DFT results

| formula | space group | theory | remark | AFS (sum of spin-up and spin-down) [Å⁻²] | Fermi velocity averaged over the Fermi surface [×10⁵ m/s] | density of states at the Fermi level [states/(eV atom)] |
|---|---|---|---|---|---|---|
| Ta₂N | P3̄m1 | LAK | not checked against measurements | 31.7 | 8.14 | 0.364 |